## Mg2S3O (P21)
DFT-LDA results
remark: doubtful: it includes the strain energy of another functional's geometry
MgO2–MgS2 mixing energy (Pa-3 endmembers as reference): 41.06 meV atom⁻¹